{"formula": "Al3CuAs2Se2", "sg": "P-4m2, no. 115", "case": "N_Se", "xc": "r2SCAN with HSE06 band edges", "remark": "further charges may be stable", "no. of unpaired electrons for defect charge 0": 1, "no. of unpaired electrons for defect charge -1": 0.00}
{"formula": "Pt2LaSb2", "sg": "P21/m, no. 11", "case": "(001) surface, Pt termination above 2 Sb", "xc": "DFT-r2SCAN", "workfunction [eV]": 4.72}
{"formula": "α-NaFeO2", "sg": "R-3m", "case": "(10-14) surface, ending in O over NaFe", "xc": "r2SCAN+U", "outward relaxation of surface O atoms relative to the slab center [Å]": -0.02}
{"formula": "C17H15N3O4S", "sg": "P-1, no. 2", "case": "V_H, 2i site at (0.18, 0.68, 0.92), in equilibrium with the host's decomposition products", "xc": "r2SCAN+rVV10 with HSE06 band edges", "formation energy with the Fermi level at midgap [eV]": 1.22}
{"formula": "CuGaTeSe", "sg": "Cc", "case": "Fe on Cu's site", "xc": "r2SCAN+rVV10 with HSE06 band edges", "no. of unpaired electrons for defect charge +1": 4, "no. of unpaired electrons for defect charge 0": 3}
{"formula": "NbAs2", "sg": "C2/m, no. 12", "case": "V_As×, Wyckoff 4i, x = 0.14, y = 0, z = 0.53, arsenic-rich growth", "xc": "DFT-r2SCAN", "formation energy of the unrelaxed defect [eV]": 2.88, "change in total magnetic moment [μ_B]": 0.0}
{"formula": "Zn2MgSe3", "sg": "Cc, no. 9", "case": "Zn_i", "xc": "r2SCAN with HSE06 band edges", "remark": "further charges may be stable", "ZPL energy for hole capture by the 0 charge state [eV]": 1.90, "Franck-Condon shift dFC for capture of a hole by a center of charge 0 [eV]": 0.40, "average phonon energy ⟨ħω⟩ for hole trapping at a defect of charge 0 [meV]": 25, "lower bound on the HR factor for hole capture at charge 0": 16.1, "classical activation energy for non-radiative capture of a hole by the defect with charge 0 [eV]": 1.40, "emission peak energy for radiative hole capture in charge state 0 [eV]": 1.50}
{"formula": "monoclinic ZrO2", "sg": "P21/c, no. 14", "case": "(Ga_Zr + Cl_O) complex", "xc": "DFT-HSE06", "metastable charge-state transition level (2+/3+) referenced to the VBM [eV]": 0.51, "metastable charge-state transition level (2+/3+) under the CBM [eV]": 4.70, "metastable charge-state transition level (+/2+) referenced to the VBM [eV]": 0.84, "metastable charge-state transition level (+/2+) under the CBM [eV]": 4.36, "metastable charge-state transition level (0/+) referenced to the VBM [eV]": 0.60, "metastable charge-state transition level (0/+) under the CBM [eV]": 4.61}
{"formula": "RhV", "sg": "Cmmm, no. 65", "case": "v_V×, V-rich limit", "xc": "DFT-r2SCAN", "formation energy of the unrelaxed defect [eV]": 2.51, "change in total magnetic moment [μ_B]": 2.9}
{"formula": "NbLi3O4", "sg": "P2/c, no. 13", "case": "O_i", "xc": "DFT-HSE06", "charge-state transition level (+/3+) referenced to the VBM [eV]": 0.71, "charge-state transition level (+/3+) under the CBM [eV]": 4.77, "charge-state transition level (0/+) referenced to the VBM [eV]": 1.17, "charge-state transition level (0/+) under the CBM [eV]": 4.31, "charge-state transition level (2-/0) referenced to the VBM [eV]": 3.63, "charge-state transition level (2-/0) under the CBM [eV]": 1.85}
{"formula": "MoSnO2", "sg": "P2/c, no. 13", "xc": "r2SCAN+U+rVV10", "magnitude of ms(Mo) with SOC [μ_B]": 1.75}
{"formula": "AgCuAl2O4", "sg": "P-6m2", "case": "neutral Cu vacancy, Cu-rich", "xc": "DFT-r2SCAN", "formation energy of the unrelaxed defect [eV]": 1.33}
{"formula": "Sn2Zn2As3P", "sg": "C2, no. 5", "case": "O_As, Wyckoff position 4c at (0.25, 0.74, 0.78)", "xc": "DFT-HSE06", "remark": "further charges may be stable", "charge-state transition level (-/+) referenced to the VBM [eV]": 0.55, "charge-state transition level (-/+) under the CBM [eV]": 0.42}
{"formula": "B2 RuTa", "case": "(100) surface, half a layer of Ru termination above Ta", "xc": "DFT-r2SCAN", "workfunction [eV]": 4.01}
{"formula": "Ca3Ge4", "sg": "P63/m, no. 176", "case": "B_Ge, Wyckoff position 2d (2/3, 1/3, 0.25), most favorable growth conditions for the defect", "xc": "r2SCAN with HSE06 band edges", "formation energy at the VBM for charge state 0 [eV]": 1.68, "formation energy at the VBM for charge state -1 [eV]": 1.70}
{"formula": "W0.75Cr0.25B", "sg": "I41/amd, no. 141", "case": "chemically disordered alloy", "xc": "DFT-r2SCAN", "volume per atom [Å^3/atom]": 9.9}